Calculated properties

Compound  Case  Theory  Remark  Quadrupole coupling C_Q of ⁷¹Ga [MHz]
amorphous InGaO_x (In/Ga = 1/5)  Ga atom (bonded to 4 O; 3.19 Å from the defect) at interstitial H (charge +1; as a hydroxyl; nearest metals Ga at 2.5 Å, Ga at 2.6 Å, In at 2.7 Å, Ga at 3.2 Å and Ga at 3.4 Å)  LAK on r2SCAN geometries  such values missed their lab check; a learned potential made the glass; includes a lasting rearrangement of the glass  -13.2